Simulation summary

We ran DFT (r2SCAN) on SnGe3Pb6 in I-4m2 (+3% biaxial strain in the (001) plane) and found that its out-of-plane strain ε_⊥ for the (001) orientation is -3.663 %.

We ran DFT (r2SCAN) on Nb5Te4 in I4/m (+0.5% biaxial strain in the (001) plane) and found that its out-of-plane strain ε_⊥ for the (001) orientation is -0.466 %.

When Hf1 Te1 in P4/nmm (ε_biax = +3.6% in the (001) plane) is calculated with r²SCAN+D3(BJ), the out-of-plane strain ε_⊥ for the (001) orientation is -4.015 %.

We ran DFT (r2SCAN) on HfTiMoPd in P4mm (+3.6% biaxial strain in the (001) plane) and found that its out-of-plane strain ε_⊥ for the (001) orientation is -2.595 %.

When O5 Ta1 V1 in Pmc2₁ (ε_biax = +3% in the (001) plane) is calculated with DFT-PBEsol (remark: doubtful), the out-of-plane strain ε_⊥ for the (001) orientation is -1.314 %.

We ran DFT (r2SCAN) on Nb2MnIn in P4/mmm (-0.5% biaxial strain in the (001) plane) and found that its out-of-plane strain ε_⊥ for the (001) orientation is 0.369 %.

When Ge2 Ta2 W1 in P4/mbm (ε_biax = -3% in the (001) plane) is calculated with DFT (r2SCAN), the out-of-plane strain ε_⊥ for the (001) orientation is 3.609 %.

We ran DFT (r2SCAN) on As4 La5 Sb1 in I4/mmm (ε_biax = -0.75% in the (001) plane) and found that its out-of-plane strain ε_⊥ for the (001) orientation is 0.231 %.

When Fe5 Si7 in I4mm (ε_biax = -1% in the (001) plane) is calculated with DFT-PBEsol, the out-of-plane strain ε_⊥ for the (001) orientation is 1.249 %.

When Sc2ZnSb4 in P-4m2 (-1.6% biaxial strain in the (001) plane) is calculated with DFT (r2SCAN), the out-of-plane strain ε_⊥ for the (001) orientation is 2.223 %.

When Ag4 In1 Sc5 in P4/mmm (ε_biax = +1.5% in the (001) plane) is calculated with DFT (r2SCAN), the out-of-plane strain ε_⊥ for the (001) orientation is -1.852 %.

When V4CrCo3 in P4/mmm (-2% biaxial strain in the (001) plane) is calculated with DFT-PBEsol, the out-of-plane strain ε_⊥ for the (001) orientation is 2.450 %.

We ran DFT (r2SCAN) on F2 O1 Sb2 Sr2 Ti2 in I4/mmm (ε_biax = +1.5% in the (001) plane) and found that its out-of-plane strain ε_⊥ for the (001) orientation is -1.627 %.

When Au4Zn2Al in I4/mmm (+1.6% biaxial strain in the (001) plane) is calculated with DFT (r2SCAN), the out-of-plane strain ε_⊥ for the (001) orientation is -2.731 %.

When LiHg2InSe2S2 in P-4 (+2% biaxial strain in the (001) plane) is calculated with DFT (r2SCAN), the out-of-plane strain ε_⊥ for the (001) orientation is -2.838 %.

When Hg2 Mg3 Se5 in I4̄m2 (ε_biax = +1.5% in the (001) plane) is calculated with hybrid DFT (HSE06), the out-of-plane strain ε_⊥ for the (001) orientation is -2.226 %.

We ran DFT (r2SCAN) on gamma-ZrH in P42/mmc (+0.8% biaxial strain in the (001) plane) and found that its out-of-plane strain ε_⊥ for the (001) orientation is -0.709 %.

When Ni12In2AlGa in I4/mmm (-1.6% biaxial strain in the (001) plane) is calculated with DFT-PBEsol, the out-of-plane strain ε_⊥ for the (001) orientation is 2.147 %.

We ran DFT (r2SCAN) on Cr1 Ti2 in I4/mmm (ε_biax = -1.5% in the (001) plane) and found that its out-of-plane strain ε_⊥ for the (001) orientation is 1.652 %.

When Be1 Ca1 O2 in I4̄2d (ε_biax = +0.5% in the (001) plane) is calculated with hybrid DFT (HSE06), the out-of-plane strain ε_⊥ for the (001) orientation is -0.759 %.

We ran DFT (r2SCAN) on Sn1 Ta1 Ti2 in P4₂/mmc (ε_biax = +1% in the (001) plane) and found that its out-of-plane strain ε_⊥ for the (001) orientation is -0.686 %.

We ran DFT (r2SCAN) on Ga1 In4 N5 in I4̄ (ε_biax = -1.2% in the (001) plane) and found that its out-of-plane strain ε_⊥ for the (001) orientation is 1.508 %.

When HfSiO4 in I41/amd (+1% biaxial strain in the (001) plane) is calculated with hybrid DFT (HSE06), the out-of-plane strain ε_⊥ for the (001) orientation is -0.588 %.

When Cd2 In1 Li1 Se4 in I4̄2m (ε_biax = +3% in the (001) plane) is calculated with hybrid DFT (HSE06), the out-of-plane strain ε_⊥ for the (001) orientation is -3.958 %.